Simulation summary

Q: What does rev-vdW-DF2 give for CF₂ adsorbed on the Mo(110) surface (remark: this method missed its lab check; some starts fell apart, so it may be short-lived)?
A: The formation energy E_f with respect to gaseous HF, CH₄ and H₂ is 2.14 eV.

Q: What does DD-PBE0 give for F interstitial in amorphous In-Ga-O (In:Ga = 1:5) (fluoride site in the -1 state, F–cation distances 1.96 Å (Ga) and 2.23 Å (In), EF at the CB edge, ref. ½F₂) (remark: a learned potential made the glass; not checked against measurements; one site in one model)?
A: The E_f (q = -1) is -3.82 eV.

Task: estimate the rev-vdW-DF2 result for Ni(PF₃) adsorbed on Ni-terminated δ-Ni₂Si(100) (axes b < a < c) (remark: this method missed its lab check).
Answer: formation energy relative to Ni(s), HF(g), PH₃(g) and H₂(g) -2.98 eV

Q: What does RPBE//rev-vdW-DF2 give for NH-precovered Ru(0001) (9.8 NH per nm²) with adsorbed NH₂ (simulation cell of 1.02 nm² in the surface plane) (remark: the same calculation in rev-vdW-DF2 missed its lab check on clean surfaces; the layer rearranges into a higher form than its reference, and a lower one may exist)?
A: The formation energy w.r.t. NH₃(g) + H₂(g) is 0.78 eV and the E_ads − E_ads(clean surface), positive if weaker is 0.97 eV.